formula & symmetry & system & method & remark & result & expt. \\
\hline
wurtzite aluminium nitride & P63mc & Pt_Al, 1×10^20 uncharged defects per cm³, each with 3 unpaired electrons, mean over directions & PBEsol (partly with r²SCAN force constants) + T-matrix and Boltzmann transport & the same calculation in r2SCAN missed its lab check; leaves out scattering by the defect's spin or reorientation & phononic thermal conductivity k_ph at 200 K 136 W/(m·K); phononic thermal conductivity k_ph at 400 K 93.8 W/(m·K); phononic thermal conductivity k_ph at 600 K 69.5 W/(m·K) & - \\
β-gallia & C2/m & V_Ga, tetrahedrally coordinated Ga site, charge state -3, free-carrier scattering neglected, defect concentration 1 × 10²⁰ cm⁻³, directionally averaged & HSE06 (partly with r²SCAN force constants) + T-matrix and Boltzmann transport & the same calculation in r2SCAN missed its lab check on dopants that give free carriers; the defect's scattering is probably a little low; the change in the bonds probably reaches beyond the atoms calculated; a lower structure may have been missed; this charge state may not be the stable one & phononic thermal conductivity k_ph at 200 K 17.2 W/(m·K); phononic thermal conductivity k_ph at 400 K 9.26 W/(m·K); phononic thermal conductivity k_ph at 600 K 6.50 W/(m·K) & - \\
alpha-aluminium oxide & R-3c & Si_Al, -1 charge state, 1 × 10²⁰ defects per cm³, excluding scattering by free carriers, isotropic average & r²SCAN + T-matrix and Boltzmann transport & this method missed its lab check on dopants that give free carriers; the defect's scattering is probably a little low & phononic thermal conductivity k_ph at 200 K 46.1 W/(m·K); phononic thermal conductivity k_ph at 400 K 21.3 W/(m·K); phononic thermal conductivity k_ph at 600 K 14.7 W/(m·K) & - \\
β-carborundum & - & B_Si, -1 charge state, 1 × 10²⁰ defects per cm³, excluding phonon scattering by free carriers & PBEsol (partly with r²SCAN force constants) + T-matrix and Boltzmann transport & the same calculation in r2SCAN missed its lab check on dopants that give free carriers; the defect's scattering is probably a little low & phononic thermal conductivity k_ph at 200 K 689 W/(m·K); phononic thermal conductivity k_ph at 400 K 274 W/(m·K); phononic thermal conductivity k_ph at 600 K 173 W/(m·K) & - \\
zinc-blende GeSi & F-43m & Fe on Ge's site, ordered model, neutral, 1e20 defects/cm³ & PBEsol (partly with r²SCAN force constants) + T-matrix and Boltzmann transport & the same calculation in r2SCAN missed its lab check; from a small supercell, whose images affect the defect strongly; the real, disordered material conducts heat much less well & phononic thermal conductivity k_ph at 200 K 97.1 W/(m·K); phononic thermal conductivity k_ph at 400 K 52.9 W/(m·K); phononic thermal conductivity k_ph at 600 K 36.7 W/(m·K) & - \\
wurtzite zinc(II) oxide & P63mc & C_Zn, q = +2, C relaxed off-site, no electron–phonon scattering, defect density 1e20 cm⁻³, isotropic average & r²SCAN + T-matrix and Boltzmann transport & this method missed its lab check on dopants that give free carriers; the defect's scattering is probably a little low; rough, as an atom is too loosely held to be harmonic & phononic thermal conductivity k_ph at 200 K 20.3 W/(m·K); phononic thermal conductivity k_ph at 400 K 13.2 W/(m·K); phononic thermal conductivity k_ph at 600 K 9.85 W/(m·K) & - \\
zinc-blende gallium(III) phosphide & F-43m & V_P, +3 charge state, 1 × 10²⁰ defects per cm³, excluding phonon scattering by free carriers & PBEsol (partly with r²SCAN force constants) + T-matrix and Boltzmann transport & the same calculation in r2SCAN missed its lab check on dopants that give free carriers; the defect's scattering is probably a little low; a lower structure may have been missed; this charge state may not be the stable one & phononic thermal conductivity k_ph at 200 K 34.3 W/(m·K); phononic thermal conductivity k_ph at 400 K 20.3 W/(m·K); phononic thermal conductivity k_ph at 600 K 15.0 W/(m·K) & - \\
zinc-blende aluminium antimonide & - & Te_Sb, +1 charge state, 1 × 10²⁰ defects per cm³, excluding phonon scattering by free carriers & HSE06 (partly with r²SCAN force constants) + T-matrix and Boltzmann transport & the same calculation in r2SCAN missed its lab check on dopants that give free carriers; the defect's scattering is probably a little low & phononic thermal conductivity k_ph at 200 K 90.1 W/(m·K); phononic thermal conductivity k_ph at 400 K 42.3 W/(m·K); phononic thermal conductivity k_ph at 600 K 26.0 W/(m·K) & - \\
cubic boron monoarsenide & F-43m & C_i, 1 × 10²⁰ cm⁻³ defects in the +1 charge state, 1 unpaired electron each, excluding scattering by free carriers & HSE06 (partly with r²SCAN force constants) + T-matrix and Boltzmann transport & the same calculation in r2SCAN missed its lab check on dopants that give free carriers; leaves out scattering by the defect's spin or reorientation; from a small supercell, whose images affect the defect strongly & phononic thermal conductivity k_ph at 200 K 212 W/(m·K); phononic thermal conductivity k_ph at 400 K 140 W/(m·K); phononic thermal conductivity k_ph at 600 K 113 W/(m·K) & - \\
zinc-blende indium(III) phosphide & F-43m & - & r²SCAN + Boltzmann transport (3- and 4-phonon and isotope scattering) & only informally compared with measurements & phononic thermal conductivity k_ph at 200 K 115 W/(m·K); phononic thermal conductivity k_ph at 300 K 64.2 W/(m·K); phononic thermal conductivity k_ph at 400 K 42.2 W/(m·K); phononic thermal conductivity k_ph at 600 K 23.3 W/(m·K) & thermal conductivity 68 W/(m K) (zincblende, 298 K) \\
diamond (carbon) & - & Ge_C, neutral charge state, defect density 1×10²⁰ cm⁻³ & HSE06 (partly with r²SCAN force constants) + T-matrix and Boltzmann transport & the same calculation in r2SCAN missed its lab check & phononic thermal conductivity k_ph at 200 K 1030 W/(m·K); phononic thermal conductivity k_ph at 400 K 556 W/(m·K); phononic thermal conductivity k_ph at 600 K 482 W/(m·K) & - \\
diamond-cubic germanium & - & Pb_Ge, neutral charge state, defect density 1×10²⁰ cm⁻³ & r²SCAN + T-matrix and Boltzmann transport & this method missed its lab check & phononic thermal conductivity k_ph at 200 K 49.8 W/(m·K); phononic thermal conductivity k_ph at 400 K 28.3 W/(m·K); phononic thermal conductivity k_ph at 600 K 19.9 W/(m·K) & - \\
cubic indium sesquioxide & - & Ga_In, In site with S6 symmetry, neutral charge state, defect concentration 1 × 10²⁰ cm⁻³ & PBEsol (partly with r²SCAN force constants) + T-matrix and Boltzmann transport & the same calculation in r2SCAN missed its lab check & phononic thermal conductivity k_ph at 200 K 21.1 W/(m·K); phononic thermal conductivity k_ph at 400 K 9.02 W/(m·K); phononic thermal conductivity k_ph at 600 K 6.00 W/(m·K) & - \\
hexagonal indium(III) nitride & - & Sn_In, +1 charge state, 1 × 10²⁰ defects per cm³, excluding scattering by free carriers, isotropic average & PBEsol (partly with r²SCAN force constants) + T-matrix and Boltzmann transport & the same calculation in r2SCAN missed its lab check on dopants that give free carriers; the defect's scattering is probably a little low; the host's gap nearly or wholly closes in this functional & phononic thermal conductivity k_ph at 200 K 151 W/(m·K); phononic thermal conductivity k_ph at 400 K 67.4 W/(m·K); phononic thermal conductivity k_ph at 600 K 41.8 W/(m·K) & - \\
beta-trisilicon tetranitride & - & Hf_Si, neutral defects, 1 × 10²⁰ cm⁻³, directionally averaged & r²SCAN + T-matrix and Boltzmann transport & this method missed its lab check; this method makes the pure crystal's conductivity far too high & phononic thermal conductivity k_ph at 200 K 68.9 W/(m·K); phononic thermal conductivity k_ph at 400 K 47.7 W/(m·K); phononic thermal conductivity k_ph at 600 K 36.7 W/(m·K) & - \\
zinc-blende gallium(III) arsenide & - & F_As, 1×10²⁰ cm⁻³ defects in the +2 charge state, F displaced from the lattice site on relaxation, without phonon–carrier scattering & HSE06 (partly with r²SCAN force constants) + T-matrix and Boltzmann transport & the same calculation in r2SCAN missed its lab check on dopants that give free carriers; the defect's scattering is probably a little low & phononic thermal conductivity k_ph at 200 K 24.6 W/(m·K); phononic thermal conductivity k_ph at 400 K 15.5 W/(m·K); phononic thermal conductivity k_ph at 600 K 11.6 W/(m·K) & - \\